Calculated properties

Calculations on the reaction (O)2Si(SiCl3)Cl* + H2O → (O)2Si(SiCl3)(OH)* + HCl (co-reactant's ligand exchange; following O-H* + Si2Cl6 → O-Si(SiCl3)Cl2* + HCl and then O-H* + O-Si(SiCl3)Cl2* → (O)2Si(SiCl3)Cl* + HCl; the grafted Si is bonded to two O of the surface; SiCl3 = trichlorosilyl) on OH-covered a-SiO2 with 4.1 OH sites per nm² (periodic cell with a 1.45 nm² cross section) with rev-vdW-DF2//r²SCAN+rVV10 (remark: r2SCAN+rVV10 missed its lab check on barriers; a higher saddle may lie on the way; one patch of a glass that a learned potential made) yield a transition-state energy above the adsorbed reactants of 0.72 eV, a transition-state energy relative to the separated reactants of 0.21 eV and a reverse barrier from the adsorbed products of 0.71 eV.